Computed values

With optB88-vdW, we obtain for WTe2 (Pmn21) a spin contribution to the W magnetic moment of 0.00 Bohr magnetons.
Calculations on beta-tungsten oxide (W₁₀O₂₉) with r2SCAN+U yield a spin contribution to the W magnetic moment of 0.08 Bohr magnetons.
With optB88-vdW, we obtain for W₁₈O₄₉ (P2/m) a spin contribution to the W magnetic moment of 0.00 Bohr magnetons.
Calculations on monoclinic WO2 (P21/c) with vdW-DF2 yield a spin contribution to the W magnetic moment of 0.00 Bohr magnetons.
Calculations on WCl₄ (C2/m) with PBE+D3 yield a spin contribution to the W magnetic moment of 0.00 Bohr magnetons.